DFT results

Pt₂VPdGe₂Si₂ [#6] by DFT-PBE -> average DOS within approximately ±0.2 eV of the Fermi level 0.504 states/eV per atom, spin polarization P close to the Fermi level -7.71 %, maximum spin magnetic moment on a single atom 0.892 μ_B